otherwise H-passivated Si(001)-2×1 surface, reaction PH2C(CH3)3(g) → PH2* + C(CH3)3* (dissociative adsorption) at neighbouring atoms of two dimers in one row (bare Si and bare Si), 2.36 nm² surface cell
functional: r2SCAN+rVV10
product-state bond length of the newly formed P–Si bond: 2.29 angstrom
product-state bond length of the newly formed C–Si bond: 1.93 angstrom